gaseous YO(OH), name: hydroxooxoyttrium; ωB97M-V without VV10//ωB97X-D3(BJ); dipole moment 6.63 D
F on S's site in free-standing monolayer 1T-PtS2; HSE06 (remark: such sites, shapes and spins missed their lab check); net spin moment (charge +1) 0.0 μB; distance from the F atom to its nearest neighbour, Pt (charge +1) 2.26 Å; Bader charge of the F atom (charge +1) -0.67 e; net spin moment (charge 0) 1 μB; distance from the F atom to its nearest neighbour, Pt (charge 0) 2.16 Å; Bader charge of the F atom (charge 0) -0.66 e
TaO(OH)2-NHTaO(OH)2 + HF2⁻ reaction in water (Ta–N cleavage, cluster model of an oxidized Ta nitride surface), microsolvated by 3 extra waters, 1 mol/L etchant, metal binds the entering ligand first; ωB97M-V/SMD//B3LYP-D4 (remark: this method missed its lab check; the change with temperature is unreliable; the metal has fewer neighbors than in many solids, so may react far more easily than its film; the metal may hold too few waters; ωB97M-V's barriers on metals are below measured ones; forms with a further bridge, which can be much lower, were left out); Gibbs energy barrier at 80 °C (largest rise from the reactants or any minimum reached first) 52.5 kJ/mol; log10 of the Eyring rate per bond in s⁻¹ (80 °C, 1 mol/L of etchant) 5.1
Sn in place of one Rh atom in the top plane of the stepped Rh(211) surface; rev-vdW-DF2 (remark: this method missed its lab check on pure metals); substitution energy (Sn taken from solid α-Sn, Rh returned to solid Rh) -2.50 eV; segregation energy (from the like site 4.5 Å deep, negative if this site is favored) -2.15 eV
4H-SiC in P63mc, Si on C's site next to a vacancy of C, 4H polytype, charge -1, spin 1/2, on the quasi-cubic site of C and the quasi-cubic site of C, about C1 symmetry, nucleus: C with 4 Si at 1.86 to 1.92 Å, 4.77 Å from the atom with the most spin; HSE06; principal ¹³C hyperfine value (smallest in size) 8.67 MHz; principal ¹³C hyperfine value (middle in size) 9.05 MHz; principal ¹³C hyperfine value (largest in size) 17.9 MHz; core-polarization part of the isotropic ¹³C hyperfine coupling -3.02 MHz
acetone adsorbed on α-quartz SiO2(0001) with 9.7 geminal silanols per nm², adsorbed without dissociation, 0.70/nm²; r2SCAN+rVV10 (remark: this method missed its lab check); adsorption energy (negative if bound) -0.59 eV
orthorhombic BaCu2P4 in No. 70, structure optimized with r2SCAN, axes chosen so that c > b > a; r2SCAN + Boltzmann transport with a constant mean free path (remark: this method missed its lab check; the bands' parts of the mean Hall coefficient nearly cancel, so unequal scattering could change even its sign); apparent carrier density from the size of the mean Hall coefficient at 295 K 4.12 ×10²² cm⁻³; Hall mobility at 295 K per nm of mean free path 0.155 cm²/(V s)
rhombohedral aluminum fluoride, point defect As_Al; r2SCAN; Bader charge of the As atom (defect charge +2) 3.35 e; Bader charge of the As atom (defect charge 0) 2.16 e; Bader charge of the As atom (defect charge -1) 1.51 e; Bader charge of the As atom (defect charge -2) 0.80 e; Bader charge of the As atom (defect charge -3) 0.11 e
La7Os4C9 in C2/m, r2SCAN structure, axes b < c < a; LAK + Boltzmann transport with a constant relaxation time (remark: the same calculation in r2SCAN missed its lab check on Hall coefficients for a constant mean free path); ordinary weak-field Hall coefficient at 295 K (negative if electron-like) (averaged over directions) 10.0 ×10⁻¹⁰ m³/C
gaseous RhCp(CO)(NCMe)⁺, doublet, cation of: (acetonitrile)(carbonyl)(cyclopentadienyl)rhodium; ωB97X-D3(BJ); zero-point energy 3.837 eV
amorphous oxide with a metal composition of In:Ga:Zn = 3:1:1, O atom (bonded to 1 In, 1 Ga and 1 Zn at 1.81 to 2.05 Å), quenched, defect-free, sample ID 2; LAK on r2SCAN geometries (remark: such values missed their lab check; a learned potential made the glass); quadrupole coupling C_Q of ¹⁷O 3.78 MHz
As substituting for Si at the coincidence interface of C54 TiSi2(001) with two sheets of graphene, one solute atom per 0.59 nm², matched at 1:4 surface cells, rotated by 0.1°, graphene strained by -2.8% and -3.4%, with a the shortest axis and c the longest; r2SCAN+rVV10 (remark: the same calculation in r2SCAN missed its lab check; an idealized interface, with no sites tried inside the graphene); Rice-Wang change in the work of separation per solute atom (negative if embrittling) (solute on the TiSi2 fracture surface) 0.10 eV; change in the work of separation per area (solute on the TiSi2 fracture surface) 0.03 J/m²
silicon, H_i–V_Si pair, charge 0, spin 1/2, about Cs symmetry, nucleus: Si with 4 Si at 2.34 to 2.38 Å, 5.95 Å from the atom with the most spin, mean of 2 alike; r2SCAN on HSE06 geometries (remark: the isotropic part lacks core polarization); isotropic ²⁹Si hyperfine coupling a -17.6 MHz; axial ²⁹Si hyperfine coupling b (A∥ = a + 2b) -3.10 MHz
gaseous GeClBr3⁻, doublet, anion of: tribromochlorogermane; ωB97X-D3(BJ); lowest Hirshfeld spin population on one Br atom 0.10; highest Hirshfeld spin population on one Br atom 0.26
amorphous In-Ga-Zn oxide (In:Ga:Zn = 2:1:2), O atom (bonded to 1 In, 1 Ga and 2 Zn; 3.20 Å from the defect) at interstitial H (charge +1; as a hydroxyl; nearest metals In at 2.5 Å, Zn at 2.7 Å, In at 2.8 Å, Ga at 2.9 Å and In at 3.1 Å); r2SCAN (remark: such values missed their lab check; a learned potential made the glass); quadrupole coupling C_Q of ¹⁷O -2.16 MHz; field-gradient asymmetry η 0.55
amorphous oxide with a metal composition of In:Ga:Zn = 1:1:2, O atom (bonded to 1 Ga and 2 Zn; 2.70 Å from the defect) at an O vacancy (charge 0; the missing O was bonded to 1 In and 2 Zn; nearest metals In at 1.8 Å, Zn at 1.8 Å, Zn at 2.2 Å, Zn at 2.8 Å and In at 3.4 Å); r2SCAN (remark: not checked against measurements; a learned potential made the glass; with the core hole its sign may differ); initial-state O 1s binding-energy shift (relative to its element's mean in the defect-free film) 0.22 eV; initial-state O 1s binding-energy shift (relative to the same atom without the defect) 0.29 eV
Nb at the Σ7 symmetric tilt grain boundary of bcc Mo with boundary plane (321) and tilt axis [-111], areal solute density 1/0.93 nm⁻²; r2SCAN (remark: this method missed its lab check); segregation energy from a substitutional site in bulk Mo (negative if bound) (most stable site) -0.28 eV
cubic iridium in No. 225, unsupported 1.16-nm-thick nanosheet with (100) faces, made, 6-atomic-layer slab, ordered H adsorption on the top side at a coverage of 6.7 × 10¹⁴ atoms/cm²; RPBE on rescaled r2SCAN geometries (remark: this method missed its lab check on elements' work functions); work function (mean of the top and bottom faces) 5.44 eV
the reaction Ta(CH3C(CH2)CH3)I4* → TaI4* + CH3C(CH2)CH3* on Al-terminated Al3Ta(110); harmonic transition-state theory on RPBE//rev-vdW-DF2 (remark: close to its periodic image, so may depend on the cell's size); log10 of the forward rate constant in s⁻¹ (200 °C) 9.9; log10 of the forward rate constant in s⁻¹ (300 °C) 10.4; log10 of the forward rate constant in s⁻¹ (400 °C) 10.8; log10 of the backward rate constant in s⁻¹ (300 °C, per site at unit coverages) -4.2
anatase-phase TiO2 with 1 Mg substituted for Ti and 1 O atom removed in a cell of 12 formula units, lowest in energy of the arrangements tried, cell shape and volume relaxed, space group P1, parent anatase cell axes with a ≤ b; PBEsol (remark: not checked against measurements; an anion lies between two sites, so this means little; includes local shifts around the defects); mean polar displacement of Ti along a 0.005 Å; mean polar displacement of Ti along b 0.071 Å; mean polar displacement of Ti along c 0.051 Å; ionic polarization from formal charges 13.9 μC/cm²
gas-phase ion-pair formation e⁻ + GaMe2(tBu) → GaMe(tBu)⁺ + CH3⁻ + e⁻; r2SCAN-D4//ωB97X-D3(BJ) (remark: not checked against measurements); thermochemical threshold energy at 0 K 8.86 eV
H2O/2OH defect from one additional water molecule in amorphous In-Ga-Zn-O (cation composition 1:1:4), at a site beside a void where it rests at charge 0 as two hydroxyls, with O bonded to In at 2.12 Å, In at 2.23 Å, and O bonded to Zn at 1.97 Å, In at 2.20 Å, Zn at 2.43 Å, Fermi level at the conduction band minimum, against water vapour; r2SCAN (remark: a learned potential made the glass; not checked against measurements, and a related check on crystals missed; without dispersion; one site in one model; includes a lasting rearrangement of the glass); formation energy (charge 0) -1.47 eV
perovskite cell of 8 CaTiO3 units with co-substitution of 6 Ca by Y and 6 Ti by Al, one quasi-random cell, stress-free, space group Pm, pseudocubic axes a ≤ b ≤ c, single domain at 0 K and fixed strain; LDA (remark: not checked against measurements; the perovskite cell's tilts and polarity may come from its cation order; r2SCAN+rVV10 overestimates undoped CaTiO3's permittivity); permittivity between fields of ±1 MV/cm (along a) 23.1; polarization induced by 1 MV/cm (along a) 1.96 μC/cm²; energy density stored at 1 MV/cm (along a) 0.98 J/cm³
amorphous oxide with a metal composition of In:Ga:Zn = 5:1:6, O atom (bonded to 2 In and 2 Zn; 2.99 Å from the defect) at an O vacancy holding one H (charge +1; as H on metal; the missing O was bonded to 1 In, 1 Ga and 1 Zn; nearest metals Ga at 1.8 Å, In at 2.0 Å, Zn at 2.8 Å, In at 3.4 Å and Zn at 3.7 Å); HSE06 on r2SCAN geometries (remark: such values missed their lab check; a learned potential made the glass); quadrupole coupling C_Q of ¹⁷O -2.98 MHz